First-principles data

Formula  Space group  Functional  Result
orthorhombic Ba3ZnGa4  Pmmn  r2SCAN meta-GGA  worst-axis ρ_0λ 108 ×10⁻¹⁶ Ω m²
orthorhombic Ce2NpN4  Pbam  r2SCAN meta-GGA  worst-axis ρ_0λ 142 ×10⁻¹⁶ Ω m²; degree of spin polarization of the current 100 %
trigonal VMoP2  P-3m1  r2SCAN meta-GGA  worst-axis ρ_0λ 18.3 ×10⁻¹⁶ Ω m²
Ti2NbGa3  Cmmm  r2SCAN meta-GGA  worst-axis ρ_0λ 13.4 ×10⁻¹⁶ Ω m²
Pd2B  Pnnm  r2SCAN meta-GGA  worst-axis ρ_0λ 22.3 ×10⁻¹⁶ Ω m²
orthorhombic Mo3AlB4  Pmmm  r2SCAN meta-GGA  worst-axis ρ_0λ 28.7 ×10⁻¹⁶ Ω m²
monoclinic Ca16Mg12Zn  Cm  r2SCAN meta-GGA  worst-axis ρ_0λ 34.4 ×10⁻¹⁶ Ω m²
trigonal CaY  P-3m1  r2SCAN meta-GGA  worst-axis ρ_0λ 46.3 ×10⁻¹⁶ Ω m²; degree of spin polarization of the current -16 %
hexagonal TiVGaC  P-6m2  r2SCAN meta-GGA  worst-axis ρ_0λ 24.2 ×10⁻¹⁶ Ω m²
orthorhombic BaAg5Ga7  Imm2  r2SCAN meta-GGA  worst-axis ρ_0λ 24.7 ×10⁻¹⁶ Ω m²
rhombohedral MnCu8Zn6  R-3  r2SCAN meta-GGA  worst-axis ρ_0λ 13.3 ×10⁻¹⁶ Ω m²; degree of spin polarization of the current 15 %
orthorhombic La4GeAsN  Cmcm  r²SCAN+rVV10  worst-axis ρ_0λ 69.6 ×10⁻¹⁶ Ω m²; degree of spin polarization of the current 12 %
trigonal TiW2  P-3m1  r2SCAN meta-GGA  worst-axis ρ_0λ 9.86 ×10⁻¹⁶ Ω m²
tetragonal LaRuSi3  I4mm  r2SCAN meta-GGA  worst-axis ρ_0λ 20.8 ×10⁻¹⁶ Ω m²
monoclinic Y3Ag2Ge4  C2/m  r2SCAN meta-GGA  worst-axis ρ_0λ 42.2 ×10⁻¹⁶ Ω m²
monoclinic Co2MnTe6  C2/m  r²SCAN+rVV10  worst-axis ρ_0λ 56.7 ×10⁻¹⁶ Ω m²; degree of spin polarization of the current 16 %
orthorhombic lanthanum trialuminide (LaAl3)  Cmcm  r2SCAN meta-GGA  worst-axis ρ_0λ 59.6 ×10⁻¹⁶ Ω m²
tetragonal PdCuZn2  P4/mmm  r2SCAN meta-GGA  worst-axis ρ_0λ 7.87 ×10⁻¹⁶ Ω m²
orthorhombic Ba2Mg5In3  Ibam  r2SCAN meta-GGA  worst-axis ρ_0λ 39.8 ×10⁻¹⁶ Ω m²
AgIn3Bi  P21/m  r²SCAN+rVV10  worst-axis ρ_0λ 20.5 ×10⁻¹⁶ Ω m²
NaRu2O4  Pnma  r2SCAN meta-GGA  worst-axis ρ_0λ 578 ×10⁻¹⁶ Ω m²
orthorhombic ScNi  Cmcm  r2SCAN meta-GGA  worst-axis ρ_0λ 23.8 ×10⁻¹⁶ Ω m²
4Ha-tantalum diselenide  -  r²SCAN+rVV10  worst-axis ρ_0λ 164 ×10⁻¹⁶ Ω m²; degree of spin polarization of the current 15 %
Y2MnNi4Ge3  P-4m2  r2SCAN meta-GGA  worst-axis ρ_0λ 55.0 ×10⁻¹⁶ Ω m²